Simulation summary

* cubic diindium trioxide, substitutional beryllium on the indium site (BeIn), charge 0, spin 1/2, on the In site with 6 O at a mean 2.19 Å, about C1 symmetry, nucleus: In with 6 O at 2.14 to 2.28 Å, 2.25 Å from the atom with the most spin: PBEsol on HSE06 geometries (remark: a lower, rearranged state exists) e²Qq/h of ¹¹⁵In 167 MHz, spin density integrated over the atom's Voronoi cell -0.004 electrons